Y on Sn's site in rutile SnO2 [P42/mnm] (charge 0, spin 1/2, about Cs symmetry, nucleus: Sn with 6 O at 2.06 to 2.08 Å, 4.74 Å from the atom with the most spin, mean of 2 alike) was studied in HSE (remark: the isotropic part lacks core polarization), where its tin-119 hyperfine tensor eigenvalue with the smallest absolute value equals 17.3 MHz, its principal ¹¹⁹Sn hyperfine coupling constant of intermediate magnitude equals 20.1 MHz and its tin-119 hyperfine tensor eigenvalue with the largest absolute value equals 20.2 MHz.
Sn on Ga's site next to a vacancy of Ga in wurtzite GaN [P63mc] (charge 0, spin 1, about Cs symmetry, nucleus: Sn with 4 N at 1.98 to 2.11 Å, part of the defect, 4.62 Å from the atom with the most spin) was studied in HSE (remark: the isotropic part lacks core polarization), where its tin-119 hyperfine tensor eigenvalue with the smallest absolute value equals 12.8 MHz, its principal ¹¹⁹Sn hyperfine coupling constant of intermediate magnitude equals 14.8 MHz and its tin-119 hyperfine tensor eigenvalue with the largest absolute value equals 15.1 MHz.